[DFT-LDA] Sn2GeSeS2 (space group Cm) (remark: doubtful: it includes the strain energy of another functional's geometry): energy of mixing from Sn2GeSe3 and Sn2GeS3 in the P3m1 structure = 4.809 meV/atom
[DFT-LDA] Sn2GeSe2S (space group Cm) (remark: doubtful: it includes the strain energy of another functional's geometry): energy of mixing from Sn2GeSe3 and Sn2GeS3 in the P3m1 structure = 5.283 meV/atom